Computed values

polar orthorhombic (Pca21) HfO2 with Fe on 12.5% of the cation sites and compensating vacancies on 3.12% of the O sites (0 GPa, Hf28Fe4O62 quasirandom supercell, single configuration) was studied in r2SCAN meta-GGA, where its one third of the trace of the static dielectric tensor at fixed strain equals 23.5, its static dielectric constant along the long a axis at fixed strain equals 20.2, its low-frequency dielectric constant along [010], clamped cell equals 23.9 and its static dielectric tensor component ε33 at fixed strain, with 3 along the polar axis c equals 26.3.
Within GGA-PBEsol, tetragonal (P42/nmc) HfO2:Cd with Cd at a cation-site fraction of 3.12% and compensating V_O at an O-site fraction of 1.56% (0 GPa, Hf31CdO63 quasirandom supercell, single configuration) (remark: the same calculation in r2SCAN+rVV10 missed its lab check; the tetragonal cell is distorted, and is tetragonal only on average; the cell is held, and may deform if free; linear only in small fields; functionals disagree widely; the atoms moved further after the cell was relaxed, which leaves some stress) is found to have a one third of the trace of the static dielectric tensor at fixed strain of 79.2, a lowest principal low-frequency permittivity at constant strain, electronic plus ionic of 20.9, an intermediate principal static dielectric constant (strain-clamped) of 80.4 and a highest principal component of the static clamped-strain permittivity of 136.2.